Simulation summary

MoNa$_2$Cl$_2$F$_4$ in C2/m by r2SCAN meta-GGA (remark: doubtful) → hole effective mass m$_h$* harmonically averaged over directions 4.393 m0
Ba2SbH in P4/nmm by HSE06 hybrid DFT → hole effective mass m$_h$* harmonically averaged over directions 0.358 m0
BaSrSnO4 in Cmcm by DFT (PBEsol) (remark: doubtful) → hole effective mass m$_h$* harmonically averaged over directions 1.383 m0
ordered Sn$_{0.8}$Ge$_{0.2}$S$_{0.8}$Se$_{1.2}$ in Cm, sheet, 1-layer slab by r2SCAN+D3(BJ)-ATM → hole effective mass m$_h$* harmonically averaged over directions 0.345 m0